Simulation summary

Crystal	System	Method	Remark	q for E_VBM ≤ EF ≤ E_CBM in a-InGaZn4O7 [e]
near-interfacial Ga_i defect in an a-Al2O3/a-InGaZn4O7 stack	6.7 Å into the amorphous InGaZn4O7 from interface 2, bonded to 5 O at charge +3	HISS	one site in one model; shallow levels aren't counted; includes a wider rearrangement of the stack; the defect moves or rebonds away from this site	3